Computed values

Q: What does DFT (r2SCAN) give for trigonal Na₂GeO₃ in P3₁, No. 144?
A: The theoretical density is 3.32 g/cm^3, the E_hull (compound itself excluded from the hull) is 65 meV per atom and the atomisation energy per atom is 4.29 eV per atom.
In the lab, Na2GeO3 (Cmc21) shows a density of 3.31 g/cm³ (295 K).

Q: What does DFT (r2SCAN) give for orthorhombic TiFeGe (titanium iron germanide) in Pnma, No. 62 (spin polarization neglected)?
A: The theoretical density is 7.13 g/cm^3, the atomisation energy per atom is 4.79 eV per atom and the electronic density of states at the Fermi level N(EF) is 0.141 per eV per atom.

Task: estimate the r2SCAN+U result for orthorhombic Ba₂CaLaFe₄O₁₀ in Pmmm, No. 47.
Answer: theoretical density 5.85 g/cm^3 and E_hull (compound itself excluded from the hull) 22 meV per atom

Q: What does DFT (r2SCAN) give for hexagonal W-Os compound WOs₃ in P6₃/mmc, No. 194?
A: The theoretical density is 21.68 g/cm^3, the E_hull (compound itself excluded from the hull) is -4 meV per atom, the atomisation energy per atom is 8.13 eV per atom and the electronic density of states at the Fermi level N(EF) is 0.79 per eV per atom.

Q: What does DFT (r2SCAN) give for tetragonal BaIrGe₃ (barium iridium germanide) in P4/nmm, No. 129?
A: The theoretical density is 8.46 g/cm^3, the E_hull (compound itself excluded from the hull) is 108 meV per atom, the atomisation energy per atom is 4.61 eV per atom and the electronic density of states at the Fermi level N(EF) is 0.40 per eV per atom.

Task: estimate the r2SCAN+rVV10 result for antiperovskite Sr3SnO in Pm-3m.
Answer: theoretical density 4.92 g/cm^3, E_hull (compound itself excluded from the hull) -65 meV per atom and atomisation energy per atom 4.17 eV per atom
In the lab, it shows a density of 4.78 g/cm³ (perovskite type).

Task: estimate the r2SCAN+rVV10 result for triclinic CsCdZn₃Ga₃Al₂Te₃Se₉ in P1, No. 1.
Answer: theoretical density 5.04 g/cm^3, E_hull (compound itself excluded from the hull) 15 meV per atom and atomisation energy per atom 3.36 eV per atom

Q: What does DFT (r2SCAN) give for RbLi5Nb6O12 in P-3?
A: The theoretical density is 5.33 g/cm^3, the E_hull (compound itself excluded from the hull) is 65 meV per atom and the atomisation energy per atom is 5.88 eV per atom.

Q: What does r2SCAN+rVV10 give for trigonal NaTi₅O₄ (sodium titanium oxide) in P3̄m1, No. 164?
A: The theoretical density is 4.78 g/cm^3, the E_hull (compound itself excluded from the hull) is 27 meV per atom, the atomisation energy per atom is 6.02 eV per atom and the electronic density of states at the Fermi level N(EF) is 0.21 per eV per atom.

Q: What does DFT (r2SCAN) give for monoclinic Dy₄Mg₇Ge₆ (dysprosium magnesium germanide) in C2/m, No. 12?
A: The theoretical density is 5.68 g/cm^3, the E_hull (compound itself excluded from the hull) is 35 meV per atom and the electronic density of states at the Fermi level N(EF) is 0.40 per eV per atom.

Task: estimate the DFT (r2SCAN) result for trigonal Sc-Hf-Cu-Al compound ScHfCuAl₃ in P3̄m1, No. 164.
Answer: theoretical density 6.10 g/cm^3, E_hull (compound itself excluded from the hull) 7 meV per atom, atomisation energy per atom 4.68 eV per atom and electronic density of states at the Fermi level N(EF) 0.45 per eV per atom

Q: What does DFT (r2SCAN) give for trigonal Ta-Ir-Au compound TaIr₃Au₂ in P3̄m1, No. 164?
A: The theoretical density is 20.32 g/cm^3, the atomisation energy per atom is 6.40 eV per atom and the electronic density of states at the Fermi level N(EF) is 0.262 per eV per atom.

Task: estimate the DFT (r2SCAN) result for monoclinic Rb₂Zn₃O₄ (rubidium zinc oxide) in C2/c, No. 15.
Answer: theoretical density 5.15 g/cm^3, E_hull (compound itself excluded from the hull) -28 meV per atom and atomisation energy per atom 3.48 eV per atom

Task: estimate the DFT (r2SCAN) result for monoclinic Li₇MgGa₃Al₄O₁₅ in C2/m, No. 12.
Answer: theoretical density 4.14 g/cm^3, E_hull (compound itself excluded from the hull) 27 meV per atom and atomisation energy per atom 5.25 eV per atom

Task: estimate the DFT (r2SCAN) result for scheelite-type LuAsO₄.
Answer: theoretical density 7.70 g/cm^3, E_hull (compound itself excluded from the hull) 7 meV per atom and atomisation energy per atom 5.62 eV per atom

Q: What does hybrid DFT (HSE06) give for Y2GeSe in R-3m?
A: The theoretical density is 5.47 g/cm^3.

Q: What does DFT (r2SCAN) give for Pt4SnSi3 in P21?
A: The theoretical density is 12.23 g/cm^3, the E_hull (compound itself excluded from the hull) is 53 meV per atom, the atomisation energy per atom is 5.61 eV per atom and the electronic density of states at the Fermi level N(EF) is 0.25 per eV per atom.

Q: What does DFT-PBEsol give for MgNiIr in Cmcm?
A: The theoretical density is 10.70 g/cm^3, the E_hull (compound itself excluded from the hull) is -20 meV per atom and the electronic density of states at the Fermi level N(EF) is 0.83 per eV per atom.

Task: estimate the DFT (r2SCAN) result for orthorhombic Fe-Ru-Os compound Fe₃RuOs₄ in Amm2, No. 38.
Answer: theoretical density 16.43 g/cm^3, E_hull (compound itself excluded from the hull) 120 meV per atom, atomisation energy per atom 6.48 eV per atom and electronic density of states at the Fermi level N(EF) 0.55 per eV per atom

Q: What does r2SCAN+rVV10 give for orthorhombic BaHfSe₂S in Pnma, No. 62?
A: The theoretical density is 6.37 g/cm^3, the E_hull (compound itself excluded from the hull) is 1 meV per atom and the atomisation energy per atom is 5.50 eV per atom.

Q: What does DFT (r2SCAN) give for orthorhombic LaWO₄ (lanthanum tungsten oxide) in Cmc2₁, No. 36?
A: The theoretical density is 7.89 g/cm^3, the E_hull (compound itself excluded from the hull) is 48 meV per atom, the atomisation energy per atom is 6.84 eV per atom and the electronic density of states at the Fermi level N(EF) is 0.22 per eV per atom.

Q: What does DFT (r2SCAN) give for rhombohedral Ni₄Ga₃Ge₄ (nickel gallium germanide) in R3̄, No. 148?
A: The theoretical density is 7.67 g/cm^3, the E_hull (compound itself excluded from the hull) is 58 meV per atom, the atomisation energy per atom is 4.10 eV per atom and the electronic density of states at the Fermi level N(EF) is 0.32 per eV per atom.

Task: estimate the r2SCAN+rVV10 result for triclinic Sb₄(AsN₂)(N₃)₁₁ in P1, No. 1.
Answer: theoretical density 2.96 g/cm^3, E_hull (compound itself excluded from the hull) 631 meV per atom and atomisation energy per atom 3.95 eV per atom

Q: What does DFT (r2SCAN) give for monoclinic Sr₂ScInO₄F₂ in P2₁/c, No. 14?
A: The theoretical density is 5.18 g/cm^3, the E_hull (compound itself excluded from the hull) is 125 meV per atom and the atomisation energy per atom is 5.51 eV per atom.

Task: estimate the DFT (r2SCAN) result for monoclinic SrBeF₄ (strontium beryllium fluoride) in P2₁/c, No. 14.
Answer: theoretical density 3.77 g/cm^3, E_hull (compound itself excluded from the hull) -55 meV per atom and atomisation energy per atom 5.42 eV per atom

Q: What does DFT (r2SCAN) give for trigonal KIn₂VN₄ (potassium indium vanadium nitride) in P3₁21, No. 152?
A: The theoretical density is 5.23 g/cm^3, the E_hull (compound itself excluded from the hull) is 123 meV per atom and the atomisation energy per atom is 4.09 eV per atom.

Q: What does r2SCAN+U+rVV10 give for triclinic Na₂Fe₃O₆ (sodium iron oxide) in P1̄, No. 2?
A: The theoretical density is 4.11 g/cm^3.

Task: estimate the DFT (r2SCAN) result for tetragonal CaCu₂O₄ (calcium copper oxide) in I4̄2d, No. 122.
Answer: theoretical density 4.31 g/cm^3 and atomisation energy per atom 4.40 eV per atom

Task: estimate the DFT (r2SCAN) result for orthorhombic AlB₁₂C₆N₁₀ in Amm2, No. 38.
Answer: theoretical density 2.12 g/cm^3, E_hull (compound itself excluded from the hull) 98 meV per atom and atomisation energy per atom 6.80 eV per atom

Task: estimate the DFT (r2SCAN) result for Hf2TaC2N in P63/mmc.
Answer: theoretical density 13.61 g/cm^3, E_hull (compound itself excluded from the hull) -39 meV per atom, atomisation energy per atom 8.10 eV per atom and electronic density of states at the Fermi level N(EF) 0.01 per eV per atom

Q: What does DFT (r2SCAN) give for orthorhombic ErSi (erbium silicide) in Cmcm, No. 63?
A: The theoretical density is 7.79 g/cm^3, the E_hull (compound itself excluded from the hull) is -69 meV per atom and the electronic density of states at the Fermi level N(EF) is 0.45 per eV per atom.
Experiment gives it a density of 7.852 g/cm³ (TlI type, X-ray).

Q: What does DFT (r2SCAN) give for half-Heusler LiGaSn in F-43m?
A: The theoretical density is 4.97 g/cm^3, the E_hull (compound itself excluded from the hull) is 65 meV per atom, the atomisation energy per atom is 2.79 eV per atom and the electronic density of states at the Fermi level N(EF) is 0.03 per eV per atom.